Simulation summary

Ho2O2Se (P-3m1, #164) / DFT-HSE06 / lattice thermal conductivity along the a axis at 300 K from the Boltzmann transport equation with HSE06 16.70 W/(m·K) / bb component of the lattice thermal conductivity tensor at 300 K (BTE with HSE06 force constants) 16.70 W/(m·K) / κL,c (300 K, BTE, HSE06) 9.93 W/(m·K) / Λ50 at 300 K (phonon BTE, HSE06) 42.3 nm / average lattice thermal conductivity without isotope scattering at 300 K from the Boltzmann transport equation using HSE06 14.78 W/(m·K) / HSE06-BTE ratio of four-phonon to total scattering for heat-conducting modes at T = 300 K 6.5 %
ZrCrAs2 (P-3m1, #164) / DFT-r2SCAN / mass density 6.48 g/cc / E_compound − E_competing phases 15 meV atom⁻¹ / cohesive energy of the solid 4.57 eV per atom / density of states at the Fermi energy 0.38 per eV per atom
CaF2 (Fm-3m, #225), wavelength: 589 / HSE06 with independent particles / α at 589 nm based on the HSE06 electronic structure 0 per μm / ion-clamped IPA dielectric constant computed on HSE06 bands 2.10 / constringence from HSE06 hybrid-functional bands 113.4 [experiment: electronic permittivity 2.047 (fluorite, 80 K)]
DyICl2 (C2/m, #12) / r²SCAN+rVV10 / atomic volume 34.1 A^3/atom
In2SnTe (I-42d, #122), temperature: 300 / Boltzmann equation in the hybrid HSE06 / phonon ⟨Γ/ω⟩ at 300 K (HSE06, BTE) 1.84 % / relative coherence contribution to the lattice thermal conductivity at 300 K (BTE, HSE06) 2.37 %
Ni3TeO6 (R3, #146) / DFT-HSE06 (remark: without scattering by spins) / lattice thermal conductivity along the a axis at 300 K from the Boltzmann transport equation with HSE06 11.98 W/(m·K) / bb component of the lattice thermal conductivity tensor at 300 K (BTE with HSE06 force constants) 11.98 W/(m·K) / κL,c (300 K, BTE, HSE06) 11.82 W/(m·K) / average lattice thermal conductivity without isotope scattering at 300 K from the Boltzmann transport equation using HSE06 12.12 W/(m·K) / κph at 300 K along the most thermally conductive direction, from the BTE at the HSE06 level 11.98 W/(m·K)
Sc5Ge3 (P63/mcm, #193) / DFT-r2SCAN / compression modulus 91 GPa
Au2(SeO3)2(SeO4) (Cmc21, #36) / r²SCAN+rVV10 / atomic volume 14.5 A^3/atom